low-density amorphous SiO2, one CO molecule, at the transition state in the bottleneck of one simulation cell, within a ring of 8 Si and 8 O, centered 2.76 Å from the nearest atom of the unperturbed glass, shortest contact C···O 2.85 Å
functional: r²SCAN+rVV10
remark: the glass is a bond-switching model
net Bader charge on the molecule: 0.00 e
guest molecule bond length: 1.135 angstrom
largest shift in position of a host atom: 0.11 angstrom
host strain energy: 0.02 eV